Simulation summary

Calculations on rhombohedral HfNbC₂ (hafnium niobium carbide) in R3̄m, No. 166 with r2SCAN+rVV10 yield a bulk elastic modulus of 285 GPa.
With r2SCAN, we obtain for orthorhombic intermetallic Ba₃Pt₄Bi₄ in Immm, No. 71 a theoretical density of 10.43 g cm⁻³, a formation energy with respect to competing phases of 29 meV per atom, a cohesion energy of 4.22 eV per atom and a total density of states (TDOS) at EF of 0.40 per eV per atom.
Calculations on a neutral vanadium vacancy in orthorhombic Mn₂VO₅ (manganese vanadium oxide) in Pnma, No. 62 (at the V-rich extreme) with r2SCAN+U yield a ΔEf of 9.55 eV.
With r2SCAN, we obtain for ErTa3O9 in P21/m a cell volume per atom of 11.6 Å3/atom.
Calculations on the (110) face of orthorhombic FNb₂O₇Ta in Cmmm, No. 65 with r2SCAN yield an E_surf of 0.72 J m-2.
With r2SCAN, we obtain for a neutral Fe vacancy in Zr2Fe3Si in P63/mmc a vacancy-induced change in total magnetic moment of -1.15 Bohr magnetons.
Calculations on LiIrSn2 in Cmcm with r2SCAN yield a bulk elastic modulus of 88 GPa.
With the study of doping limits (r2SCAN, against HSE06's band edges), we obtain for monoclinic SrP₂ (strontium phosphide) in P2₁/c, No. 14 a lowest Fermi level attainable by p-type doping, referenced to the VBM of -0.47 eV.
With the study of doping limits (r2SCAN+rVV10, against HSE06's band edges), we obtain for orthorhombic Ca₅Sb₂Te₂ in Cmce, No. 64 an n-type doping limit below the conduction band minimum of 0.69 eV, a lowest Fermi level attainable by p-type doping, referenced to the VBM of -0.44 eV and a lower of the two doping limits, each measured into the gap from its band edge of -0.44 eV.
With r2SCAN, we obtain for triclinic Pd₄Cu₅Sb (palladium copper antimonide) in P1̄, No. 2 a γ (most stable face and termination) of 1.10 J m-2 and a WF of the most easily formed facet in its most stable termination of 4.72 eV.
Calculations on the (001) face of tetragonal intermetallic La₅Ga₂Bi in I4/mcm, No. 140 with r2SCAN+rVV10 yield an E_surf of 0.81 J m-2.
With r2SCAN+rVV10, we obtain for hexagonal Ti₂PbC (titanium lead carbide) in P6₃/mmc, No. 194 a bulk elastic modulus of 135 GPa.
Calculations on the (121) surface of ErNiIr in Imma (no spin) with r2SCAN yield a WF of 3.89 eV.
With r2SCAN, we obtain for the (103) face of tetragonal intermetallic MnCo₂Ga₃ in P4/mmm, No. 123 an E_surf of 1.35 J m-2.
Calculations on monoclinic InNaO₆Si₂ in C2/c, No. 15 with DD-r2SCANH with spin-orbit coupling yield a lowest direct band-to-band transition energy minus band gap in DD-r2SCANH of 0.14 eV.
Calculations on ilmenite-type ZnTiO3 in R-3 with r2SCAN yield a depth of the electron polaron state below the conduction band minimum of 1.31 eV, a stabilization energy due to electron self-trapping of 0.50 eV and a depth of the self-trapped electron level on Ti of 1.31 eV.
With r2SCAN, we obtain for NaMo6Se8 in R-3 a shear modulus of elasticity of 16 GPa and an E-modulus of 42 GPa.
Calculations on the (100) face of cubic Rb₃SbSe₃ in P2₁3, No. 198 with band alignment in G0W0 (on r2SCAN's bands) (remark: about 0.7 eV more on a face of like energy) yield an E_vac − E_VBM at the G0W0 level of 5.30 eV, a depth of the G0W0 quasiparticle conduction band edge below the vacuum level of 1.22 eV, an E(O2/H2O) − E_VBM (G0W0, pH 7) of 0.04 eV and a limiting driving force for water splitting at pH 7 on the most stable surface (G0W0) of 0.04 eV.
With r2SCAN, we obtain for U3Co2Ge7 in Cmmm a theoretical density of 10.21 g cm⁻³, a formation energy with respect to competing phases of -21 meV per atom, a cohesion energy of 4.81 eV per atom and a total density of states (TDOS) at EF of 0.40 per eV per atom.
Calculations on hexagonal intermetallic TbPt₂Cu₃ in P6/mmm, No. 191 with r2SCAN yield a shear modulus of elasticity of 62 GPa and an E-modulus of 164 GPa.
Calculations on tetragonal Cl₂Cs₂K₂O in I4/mmm, No. 139 with HSE06 yield a calculated minimum direct energy gap of 2.53 eV.
Calculations on monoclinic AgCuSe₄ (silver copper selenide) in P2₁/m, No. 11 with rev-vdW-DF2 yield a cell volume per atom of 22.0 Å3/atom.
With r2SCAN+rVV10, we obtain for monoclinic B₃C₁₆CuN₁₆Zn₂ in Cm, No. 8 a bulk elastic modulus of 21 GPa.
Calculations on tetragonal La₃Si₂ (lanthanum silicide) in P4/mbm, No. 127 with r2SCAN+rVV10 yield a bulk elastic modulus of 60 GPa.